{"formula": "monoclinic NaS4SrV", "sg": "P2_1/m", "xc": "r2SCAN", "calculated band gap [eV]": 1.41}